[r²SCAN on r²SCAN+rVV10 geometries] vacuum-separated ZrO2 (001) slab containing 6 cation layers and constructed from the monoclinic structure (space group P21/c), bare 2×1 slab cell with 2 N on O sites and 1 vacant O site per 54 Å² cell, dopants in the outermost cation layer (remark: the same calculation in r2SCAN+rVV10 missed its lab check; the doped film is only metastable with the dopants in the middle): energy of segregation from the center of the slab (negative if exothermic) = -0.521 eV per N